Compound  Symmetry  System  Method  Remark  Surface energy per unit area [J m-2]  observed
beta-mercury(II) sulfide (110) surface  F-43m  slab thickness = 14.6 Å  PET-OMat-S+D3(BJ) (machine-learned potential)  -  0.4  -
TiTaRu2  P4/mmm  (110) surface, 6.5 Å film  DFT (r2SCAN)  doubtful: it includes the strain energy of another functional's geometry  2.4  -
Al2MgSi2 (11-20) surface  P-3m1  slab thickness = 8.1 Å  DFT (PBEsol)  -  1.0  -
Al5P2As3 (010) surface  Cm  slab thickness = 4.0 Å  DFT (PBEsol)  -  0.7  -
fcc elemental magnesium (311) surface  -  slab thickness = 5.4 Å  EAM (force field)  -  0.4  Mg (P63/mmc): mean surface energy = 0.79 J/m²
OsS2  Pnnm  (100) surface, 9.0 Å film  DFT (r2SCAN)  -  2.2  -
Cu3InO2 (100) surface  P2  slab thickness = 4.6 Å  DFT (PBE)  -  0.4  -
aluminium antimonide (110) surface  -  slab thickness = 4.4 Å  SCAN  -  0.6  -
rock-salt zirconium(IV) carbide (110) surface  Fm-3m  slab thickness = 8.3 Å  DFT (r2SCAN)  -  3.5  ZrC (Fm-3m): mean surface energy = 0.9 J/m²
wurtzite gallium monophosphide (11-20) surface  P63mc  slab thickness = 11.5 Å  optB88-vdW  doubtful: it includes the strain energy of another functional's geometry  0.8  GaP (F-43m): surface energy = 1.5 J/m² (single crystal, (110) face, indentation bend fracture)
ZrSi2  Fddd  (001) surface, 6.7 Å film  DFT (PBE)  doubtful: it includes the strain energy of another functional's geometry  1.7  -
tetragonal lanthanum carbide (001) surface  -  slab thickness = 6.5 Å  DFT (LDA)  doubtful: it includes the strain energy of another functional's geometry  1.0  -
hexagonal niobium disilicide (0001) surface  -  slab thickness = 4.4 Å  DFT (PBE)  doubtful: it includes the strain energy of another functional's geometry  2.1  -
ZnHgSe2 (10-10) surface  P63mc  slab thickness = 3.7 Å  DFT (PBE)  -  0.1  -
SnSi4C3Ge2 (11-20) surface  R3m  slab thickness = 5.3 Å  r2SCAN+SOC  doubtful: it includes the strain energy of another functional's geometry  1.0  -
Al4Li9 (100) surface  P-1  slab thickness = 4.3 Å  PET-MAD-S 1.6 (machine-learned potential)  -  0.8  -
FePtNi2  Imma  (110) surface, 4.2 Å film  MACE-MPA-0 (machine-learned potential)  -  1.7  -
Ga5AlAs6 (010) surface  Cm  slab thickness = 6.1 Å  DFT (PBE)  -  0.6  -
HfO2  P42/nmc  (100) surface, 8.9 Å film  SevenNet-0 (machine-learned potential)  -  1.4  -
ZnPd4Mn (010) surface  P21/m  slab thickness = 4.1 Å  DFT (LDA)  not the ground state; doubtful: it includes the strain energy of another functional's geometry  2.1  -
RuPt  P-6m2  (11-20) surface, 6.8 Å film  DFT (r2SCAN)  -  2.5  -
MgO  Fm-3m  (110) surface, 10.4 Å film  DFT (PBE)  -  2.1  MgO (Fm-3m): mean surface energy = 1 J/m² (298 K)
In2CTe (11-20) surface  R3m  slab thickness = 7.9 Å  PET-MAD-S 1.6 (machine-learned potential)  -  0.6  -
face-centered cubic cobalt metal (110) surface  -  slab thickness = 5.0 Å  DFT (PBE)  -  2.5  Co (Fm-3m): mean surface energy = 1.95 J/m² (solid-vapour, near melting point)